Calculated properties

| Formula | Symmetry | Theory | Result |
|---|---|---|---|
| rhombohedral Ba8RhAs3Br4 | R-3m | r2SCAN+SOC | valence-band spin splitting Δ_v 0.00 meV; valence-band spin-splitting coefficient α 0.00 eV Å; conduction-electron spin splitting 0.00 meV; conduction-band spin-splitting coefficient α 0.00 eV Å |
| monoclinic BiKrF7 | P21/c | r2SCAN+SOC | valence-band spin splitting Δ_v 0.00 meV; valence-band spin-splitting coefficient α 0.00 eV Å; conduction-electron spin splitting 0.00 meV; conduction-band spin-splitting coefficient α 0.00 eV Å |
| triclinic C8H14O2N2 | P-1 | r2SCAN+SOC | valence-band spin splitting Δ_v 0.00 meV; valence-band spin-splitting coefficient α 0.00 eV Å; conduction-electron spin splitting 0.00 meV; conduction-band spin-splitting coefficient α 0.00 eV Å |
| orthorhombic CsLiCeO3 | Cmcm | r2SCAN+SOC | valence-band spin splitting Δ_v 0.00 meV; valence-band spin-splitting coefficient α 0.00 eV Å; conduction-electron spin splitting 0.00 meV; conduction-band spin-splitting coefficient α 0.00 eV Å |
| monoclinic RbKTiO3 | P21/m | r2SCAN+SOC | valence-band spin splitting Δ_v 0.00 meV; valence-band spin-splitting coefficient α 0.00 eV Å; conduction-electron spin splitting 0.00 meV; conduction-band spin-splitting coefficient α 0.00 eV Å |
| monoclinic KSbB2O6 | Cc | r2SCAN+SOC | valence-band spin splitting Δ_v 0.00 meV; conduction-electron spin splitting 0.00 meV |
| trigonal HgSnS | P3m1 | r2SCAN+SOC | valence-band spin splitting Δ_v 5 meV; conduction-electron spin splitting 0.00 meV; conduction-band spin-splitting coefficient α 0.18 eV Å |
| orthorhombic Na2BaH4 | Cmcm | r2SCAN+SOC | valence-band spin splitting Δ_v 0.00 meV; valence-band spin-splitting coefficient α 0.00 eV Å; conduction-electron spin splitting 0.00 meV; conduction-band spin-splitting coefficient α 0.00 eV Å |
| triclinic Tl2HAsO4 | P1 | r2SCAN+SOC | valence-band spin splitting Δ_v 0.00 meV; valence-band spin-splitting coefficient α 0.08 eV Å; conduction-electron spin splitting 80 meV |
| Cs2MgTiS4 | Fddd | r2SCAN+SOC | valence-band spin splitting Δ_v 0.00 meV; valence-band spin-splitting coefficient α 0.00 eV Å; conduction-electron spin splitting 0.00 meV; conduction-band spin-splitting coefficient α 0.00 eV Å |
| orthorhombic Li2MgGeSe4 | Pmn21 | r2SCAN+SOC | valence-band spin splitting Δ_v 0.00 meV; valence-band spin-splitting coefficient α 0.13 eV Å; conduction-electron spin splitting 0.00 meV |
| BaAl2Sb2O7 | R32 | r2SCAN+SOC | valence-band spin splitting Δ_v 0.00 meV; conduction-electron spin splitting 9 meV |
| triclinic Ba3(PSe4)(PO4) | P-1 | r2SCAN+SOC | valence-band spin splitting Δ_v 0.00 meV; valence-band spin-splitting coefficient α 0.00 eV Å; conduction-electron spin splitting 0.00 meV; conduction-band spin-splitting coefficient α 0.00 eV Å |
| orthorhombic germanium telluride | Pmmn | r2SCAN+SOC | valence-band spin splitting Δ_v 0.00 meV; valence-band spin-splitting coefficient α 0.00 eV Å; conduction-electron spin splitting 0.00 meV; conduction-band spin-splitting coefficient α 0.00 eV Å |
| monoclinic KLiInCl3 | P21/m | r2SCAN+SOC | valence-band spin splitting Δ_v 0.00 meV; valence-band spin-splitting coefficient α 0.00 eV Å; conduction-electron spin splitting 0.00 meV; conduction-band spin-splitting coefficient α 0.00 eV Å |
| orthorhombic (NO2)BiF6 | Cmmm | r2SCAN+SOC | valence-band spin splitting Δ_v 0.00 meV; valence-band spin-splitting coefficient α 0.00 eV Å; conduction-electron spin splitting 0.00 meV; conduction-band spin-splitting coefficient α 0.00 eV Å |